First-principles data

## rhombohedral WPd4 [R-3m, No. 166], Ag_Pd defect (next to 12 Pd), 1/28 substitution
DFT (r2SCAN) results
density of states within about 0.4 eV of the Fermi level: 0.997 states/eV per atom

## monoclinic Sr3CaAl8 [Cm, No. 8], Eu_Sr defect (next to 12 Al, 1 Ca and 3 Sr), 1/9 substitution
DFT-PBEsol results
density of states within about 0.4 eV of the Fermi level: 0.641 states/eV per atom
spin polarisation near the Fermi level: 22.01 %
net spin moment of the cell: 7.076 μB
largest spin moment on one atom: 6.820 μB

## trigonal NbWCo4 [P-3m1, No. 164]
OFR2 results
density of states within about 0.4 eV of the Fermi level: 1.494 states/eV per atom

## tetragonal LaCoGe [P4/nmm, No. 129], v_Ge^0 defect, 24-site supercell
OFR2 results
density of states within about 0.4 eV of the Fermi level: 0.871 states/eV per atom
spin polarisation near the Fermi level: 6.82 %
net spin moment of the cell: 1.568 μB
largest spin moment on one atom: 0.436 μB